Computed values

Ta3Re2S (P4/nmm) | r2SCAN+rVV10 | ρ 16.21 g cm⁻³ | energy relative to competing phases 212 meV atom⁻¹ | crystal binding energy relative to isolated atoms 7.83 eV atom⁻¹ | total DOS at the Fermi energy 0.61 per eV per atom